Measurements on VO2 (P42/mnm) find a = 4.54 Å (rutile, X-ray diffraction) and a density of 4.65 g/cm³ (tetragonal, theoretical density). We ran DFT (PBEsol) on rutile VO2 [P42/mnm] and found that its lattice constant a is 4.538 Å, its lattice constant c is 2.805 Å, its density is 4.769 g/cm³, its mean distance to the nearest neighbour is 1.906 Å and its shortest distance between two atoms is 1.906 Å. When the monoclinic AgCu2Al3 (110) surface [P2/m] (d_slab = 9.5 Å) is calculated with DFT (PBEsol), the density of states within about 0.2 eV of the Fermi level is 0.259 states/eV per atom. When As substituting for S (site 1 of 3) in rhombohedral ZnS [R3m] (1 in every 12 substituted) is calculated with DFT-LDA, the lattice constant a is 3.732 Å, the lattice constant c is 27.89 Å, the mean distance from the doped site to its 4 nearest neighbours is 2.358 Å and the change in volume per atom is 1.113 %. When C substituting for N (next to 1 Ga and 3 In) in trigonal InGaAlN3 [P3m1] (1 in every 18 substituted) is calculated with HSE06+D3(BJ), the calculated widest gap near the Fermi level is 1.109 eV and the calculated gap between filled and empty levels is 0.000 eV. We ran DFT (PBE) on the (010) surface of ZrTiN [Cmmm] (11.5 Å film) and found that its work function is 3.32 eV. When the WC-type VN (11-20) surface (d_slab = 8.2 Å) is calculated with DFT (PBE), the density of states within about 0.2 eV of the Fermi level is 0.656 states/eV per atom. We ran DFT-LDA on the rock salt NaF (001) surface (d_slab = 11.3 Å) and found that its ionization energy is 7.18 eV. When the monoclinic Hf2W2N5 (010) surface [C2/m] (d_slab = 6.4 Å) is calculated with DFT (PBEsol), the mean distance to the nearest neighbour is 2.050 Å, the distance between the film's outermost nuclei is 4.633 Å and the shortest distance between two atoms is 1.919 Å.